r2SCAN+rVV10 with HSE06 band edges run on tetragonal Cu2ZnSiTe4 (001)/cubic cadmium selenide (100) finished: ΔEv (Cu2ZnSiTe4 relative to CdSe) = 0.530 eV, ΔEc (Cu2ZnSiTe4 relative to CdSe) = 0.0178 eV
r2SCAN+rVV10 with HSE06 band edges run on hexagonal molybdenum diselenide (0001)/cubic indium phosphide (111)B, coincidence cell 2 finished: ΔEv (MoSe2 relative to InP) = -0.489 eV, ΔEc (MoSe2 relative to InP) = -0.469 eV
r2SCAN+rVV10 with HSE06 band edges run on R-3m B6O(0001) on P-3m1 SrMg2Sb2(0001) finished: ΔEv (B6O relative to SrMg2Sb2) = -1.99 eV, ΔEc (B6O relative to SrMg2Sb2) = -0.480 eV
r2SCAN+rVV10 with HSE06 band edges run on P42/mnm GeO2(101) on Pmc21 AlInN2(010) [wurtzite (10-10)], fit 3 finished: ΔEv (GeO2 relative to AlInN2) = -1.25 eV, ΔEc (GeO2 relative to AlInN2) = -0.0135 eV
r2SCAN+rVV10 with HSE06 band edges run on hexagonal tungsten diselenide (0001)/orthorhombic tantalum(V) nitride (110) finished: ΔEv (WSe2 relative to Ta3N5) = 0.616 eV, ΔEc (WSe2 relative to Ta3N5) = -0.204 eV
r2SCAN+rVV10 with HSE06 band edges run on P4/nmm NdOBr(001) on P42/mnm TiO2(100) (remark: 4f levels left out) finished: ΔEv (NdOBr relative to TiO2) = 0.656 eV, ΔEc (NdOBr relative to TiO2) = 2.78 eV
r2SCAN+rVV10 with HSE06 band edges run on tetragonal lanthanum oxychloride (001)/cubic gallium arsenide (100) finished: ΔEv (LaOCl relative to GaAs) = -3.27 eV, ΔEc (LaOCl relative to GaAs) = 1.03 eV
r2SCAN+rVV10 with HSE06 band edges run on cubic barium fluoride (111)/monoclinic bismuth vanadate (010) finished: ΔEv (BaF2 relative to BiVO4) = -2.49 eV, ΔEc (BaF2 relative to BiVO4) = 3.20 eV
r2SCAN+rVV10 with HSE06 band edges run on cubic barium sulfide (100)/trigonal thulium oxysulfide (0001) (remark: 4f levels left out) finished: ΔEv (BaS relative to Tm2O2S) = 0.406 eV, ΔEc (BaS relative to Tm2O2S) = -0.661 eV
r2SCAN+rVV10 with HSE06 band edges run on tetragonal KAgO (110)/titanium dioxide (101) (P4_2/mnm) finished: ΔEv (KAgO relative to TiO2) = -0.435 eV, ΔEc (KAgO relative to TiO2) = -0.850 eV
r2SCAN+rVV10 with HSE06 band edges run on tetragonal zinc gallium selenide (001)/cubic strontium oxide (100), coincidence cell 2 finished: ΔEv (ZnGa2Se4 relative to SrO) = 0.659 eV, ΔEc (ZnGa2Se4 relative to SrO) = -1.69 eV
r2SCAN+rVV10 with HSE06 band edges run on tetragonal Ba3TiS5 (001)/cubic barium stannate (100) finished: ΔEv (Ba3TiS5 relative to BaSnO3) = 2.69 eV, ΔEc (Ba3TiS5 relative to BaSnO3) = 2.31 eV
r2SCAN+rVV10 with HSE06 band edges run on Fm-3m Mg2Si(110) on Fm-3m Na2S(110), fit 3 finished: ΔEv (Mg2Si relative to Na2S) = 3.15 eV, ΔEc (Mg2Si relative to Na2S) = 0.0979 eV
r2SCAN+rVV10 with HSE06 band edges run on monoclinic lutetium tantalate (11-1)/anti-Ruddlesden–Popper Ca4Bi2O (001) finished: ΔEv (LuTaO4 relative to Ca4Bi2O) = -5.05 eV, ΔEc (LuTaO4 relative to Ca4Bi2O) = -0.261 eV
r2SCAN+rVV10 with HSE06 band edges run on rhombohedral strontium nitride bromide (10-14)/hexagonal tungsten diselenide (0001), coincidence cell 2 finished: ΔEv (Sr2NBr relative to WSe2) = 0.496 eV, ΔEc (Sr2NBr relative to WSe2) = 1.96 eV
r2SCAN+rVV10 with HSE06 band edges run on β-KBiS2 (10-14)/hexagonal molybdenum ditelluride (0001) finished: ΔEv (KBiS2 relative to MoTe2) = -0.316 eV, ΔEc (KBiS2 relative to MoTe2) = 0.168 eV